alpha-quartz GeO2 [P3_121], substitutional P on the Ge site paired with substitutional F on the O site (P_Ge–F_O) by r2SCAN → metastable transition level above valence band (+2/+1) 3.36 eV